orthorhombic Yb₅Cu₂Cd in Fmmm, substitutional Hf on the Yb site (3-fold site), 1 in every 20 substituted by r²SCAN -> electronic density of states near the Fermi level (within about 0.4 eV) 0.637 states/eV per atom
HfTiNi2GaBi in Fdd2 by r²SCAN -> electron effective mass 0.67 m0
tetragonal RuCu₄Al₁₀ in I4/mmm, neutral C at an interstitial site, 30-atom supercell, elemental reference states by BEEF-vdW (remark: doubtful: it includes the strain energy of another functional's geometry) -> energy of formation 1.25 eV
orthorhombic Zn₂Cu₃NiSe₈ in Imm2 by r²SCAN -> V/N 19.6 Å^3/atom
rhombohedral divanadium trioxide, substitutional Cl on the O site, 1 in every 24 substituted by HSE12s -> net μ_spin per cell 33 Bohr magnetons, largest on-site spin moment 1.773 Bohr magnetons
tetragonal palladium(IV) fluoride in I4₁md by HSE06 -> E_f -1.21 eV atom⁻¹
NbRhPt3, (001) film, about 8 Å thick ({110} on the underlying tetragonal axes), with V for the outermost Nb by r²SCAN -> work function Φ 5.13 eV
tetragonal HfVAu₄ in P4/mmm, (110) face, 7.4 Å thick film by PBEsol+DMFT -> largest local d moment surviving at long times in the paramagnet 2.932 Bohr magnetons, maximum equal-time d-shell moment 3.197 Bohr magnetons
Ga4AlP3As2 in R3m, (11-20) surface, 5.9 Å film by r2SCAN+SOC -> electron affinity χ 4.90 eV
hexagonal Sc₂TeS in P6₃/mmc, (11-20) face, 5.7 Å thick film by r²SCAN -> work function Φ 3.23 eV
tetragonal Sr₂Ir₄SnSb₃ in P-4m2, neutral vacant Sr site, periodic cell with 30 atoms by HSE06 -> electronic density of states near the Fermi level (within about 0.4 eV) 0.416 states/eV per atom
fergusonite gadolinium orthoniobate, substitutional Cd on the Nb site, 1 in every 4 substituted by r²SCAN -> net μ_spin per cell 25 Bohr magnetons, largest on-site spin moment 6.742 Bohr magnetons
monoclinic Cd₅Zn₃S₇Te in Cm, neutral vacant Cd site (site 2 of 3), 32-atom supercell, elemental reference states by r²SCAN -> energy of formation 3.58 eV
monoclinic KRhSeS in C2/m by r²SCAN -> incompressibility 64 GPa
orthorhombic TiRu₆Si₅ in Cmmm by r²SCAN -> electronic density of states near the Fermi level (within about 0.4 eV) 0.171 states/eV per atom
Zr5Sn3P in P63/mcm, Pb substituting for Sn, 1 in 12 by r2SCAN+rVV10 -> electronic density of states near the Fermi level (within about 0.4 eV) 0.483 states/eV per atom